First-principles data

When Mn2InW3Se8 [Cm] is calculated with r2SCAN+U (remark: relaxed again into space group C2/m, with a volume 10% larger than its try's), the frequency of the lowest-lying optical mode is 58 cm⁻¹.
When YMoN2 [Pnma] is calculated with r²SCAN, the ρ is 7.36 g/cm^3, the E_compound − E_competing phases is -57 meV per atom, the energy of cohesion is 6.14 eV/atom and the N(EF) is 0.08 per eV per atom.
When LiGeTe2 [P-1] is calculated with r²SCAN, the G is 11 GPa and the Young's modulus E is 29 GPa.
We ran HSE on ZnGaAlS4 [I-4] and found that its theoretical direct band gap is 4.08 eV.
When Li5Cu2Ni3O10 [P-1] is calculated with r²SCAN, the bulk modulus B0 is 140 GPa.
When Cu2MgSiTe4 [I-42m] is calculated with r²SCAN, the E_f is -0.3 eV/atom.
When ScIr3B2 [P6/mmm] (wavelength: 633, thickness: 10) is calculated with PBEsol, from the optical spectrum, the conduction-electron plasma energy is 3.94 eV.
When TbFeO3 [Pnma] is calculated with Meep, on r2SCAN+U with the gap of HSE06, the WGP extinction ratio at 365 nm is 0.3 dB and the wire-grid polarizer transmittance at 365 nm is 96 %.
We ran r2SCAN+U on the (105) Ag2CdO4 surface [I41/amd] (remark: may be polar) and found that its surface formation energy is 0.7 J m-2.
We ran r2SCAN, quasi-harmonic to first order on Y3InN2 [P63/mmc] and found that its mean linear thermal expansion coefficient at 300 K from r2SCAN is 8.9 ppm/K, its r²SCAN mean coefficient of linear thermal expansion (CLTE) between 300 and 1000 K is 9.7 ppm/K, its r2SCAN-calculated mean Grüneisen constant at 300 K is 1.44 and its constant-volume thermal pressure coefficient at 300 K from the r2SCAN functional is 2.80 MPa/K.
We ran r²SCAN on BaLaCuTe3 [Pnma] and found that its bulk modulus B0 is 34 GPa.
When GaSb3O6 [Cc] is calculated with r2SCANh, of the electrons alone, at long wavelengths, the birefringence magnitude is 0.080 and the RI is 2.011.